Calculated properties

## Pt7Cu3 (space group C2)
DFT (PBE) results
density of states within about 0.2 eV of the Fermi energy: 1.204 states/eV per atom

## HfTaNbC3 (space group P3m1)
MS2 results
density of states within about 0.2 eV of the Fermi energy: 0.260 states/eV per atom

## Ag6InSn (space group P4/mmm, No. 123)
revPBE results
remark: doubtful
density of states within about 0.2 eV of the Fermi energy: 0.345 states/eV per atom

## Cu5NiSn2 (space group Pm, No. 6), +0.8% uniaxial strain along [001]
DFT (PBE) results
density of states within about 0.2 eV of the Fermi energy: 0.349 states/eV per atom

## Sc2Y (space group R-3m)
DFT (PBE) results
density of states within about 0.2 eV of the Fermi energy: 1.650 states/eV per atom
average vF: 2.180 10⁵ m/s

## VGe3 (space group Pm-3n), +2.4% uniaxial strain along [111], other dimensions held
DFT (PBEsol) results
density of states within about 0.2 eV of the Fermi energy: 0.584 states/eV per atom
near-EF spin polarization: -31.47 %
largest local magnetic moment (spin contribution): 1.456 μ_B
strain energy per atom: 2.388 meV atom⁻¹
axial stress under uniaxial loading (tensile positive): 2.342 GPa

## ZrMoS4 (space group P-6m2, No. 187), -1.6% biaxial strain in the (0001) plane
DFT-LDA results
remark: doubtful
density of states within about 0.2 eV of the Fermi energy: 0.172 states/eV per atom

## PrAu2Al2 (space group P4/nmm), -1.5% biaxial strain in the (110) plane
DFT (PBEsol) results
remark: doubtful
density of states within about 0.2 eV of the Fermi energy: 1.705 states/eV per atom
near-EF spin polarization: 68.14 %
strain energy per atom: -3.542 meV atom⁻¹

## RhCu (space group Pmma, No. 51), +2.4% uniaxial strain along [010], other dimensions held
DFT (PBEsol) results
density of states within about 0.2 eV of the Fermi energy: 1.322 states/eV per atom
average vF: 2.490 10⁵ m/s
near-EF spin polarization: -13.15 %
largest local magnetic moment (spin contribution): 0.658 μ_B

## RuRhCo2 (space group P3m1, No. 156), +0.75% biaxial strain in the (0001) plane
DFT (PBE) results
density of states within about 0.2 eV of the Fermi energy: 1.052 states/eV per atom
average vF: 3.616 10⁵ m/s
near-EF spin polarization: -11.06 %
largest local magnetic moment (spin contribution): 1.774 μ_B

## PdBr2 (palladium(II) bromide), two-dimensional (2D) nanosheet, on the lattice of NiBr2
DFT (PBEsol) results
density of states within about 0.2 eV of the Fermi energy: 1.751 states/eV per atom

## AgLi5AlSn (space group R3m, No. 160), -2.4% uniaxial strain along [0001]
DFT-LDA results
density of states within about 0.2 eV of the Fermi energy: 0.324 states/eV per atom